Task: estimate the GFN1-xTB (tight binding) result for Cu2MgCl4 (space group Aem2).
Answer: mean atomic volume 23.1 Å3/atom

Q: What does SevenNet-l3i5 (machine-learned potential) give for Ti5W3CN3 (space group Imm2) (under an applied pressure of 2 GPa)?
A: The mean atomic volume is 12.3 Å3/atom.

Task: estimate the r2SCAN meta-GGA result for MgZn4Se4Te (space group Imm2).
Answer: mean atomic volume 24.5 Å3/atom

Task: estimate the DFT (PBEsol) result for Y5Cu4Ga (space group P4/mmm) (+1.2% [001] uniaxial strain).
Answer: mean atomic volume 20.6 Å3/atom